Computed values

| Compound | Functional | Remark | Enthalpy of activation at 298 K (one step, relative to separated reactants) [kJ/mol] |
|---|---|---|---|
| gas-phase reaction B(NEtMe)3 + H2O → B(NEtMe)2(OH) + HNEtMe | r²SCAN-D4//PBE0-D3(BJ) | not checked against measurements; the barrier from the reactants' complex may be much higher | 89.9 |